{"formula": "O/Be(0001) adsorption system", "xc": "r²SCAN (VASP, free layers: 2, k points: 12, layers: 4)", "O adsorption energy at 1/4 ML [eV]": -4.01, "O adsorption energy from 1/4 to 1/2 ML [eV]": -3.94, "O adsorption energy from 1/2 to 1 ML [eV]": -1.89, "upright O vibration at 1/4 ML [cm⁻¹]": 497}
{"formula": "As_Si at the a-Y₀.₃₃Si₀.₆₇/Si contact (plane 3, site 3, 4 Si neighbours, sample 4)", "xc": "HSE06+SOC", "segregation energy from the bulk [eV]": -0.552, "shift of the electron barrier [eV]": -0.686}
{"formula": "H hopping along O-Si⁴⁺-O at a thick Si(001)/SiO2 interface, model D (around 16: Si-O-Si 131° and 139°)", "xc": "PET-MAD (a learned potential)", "energy change in the hop [eV]": 0.571, "migration barrier [eV]": 1.01}
{"formula": "Sb for Si in plane 4 (site 1, with 1 Ge and 3 Si as neighbours) at a contact of amorphous Ti0.50(Si,Ge)0.50 on Si0.5Ge0.5, wide sample 6", "xc": "a tunnelling model on r²SCAN (VASP, relaxed, k points: 3, spin orbit: False)", "log10 of the contact resistivity in Ω cm²": -9.25}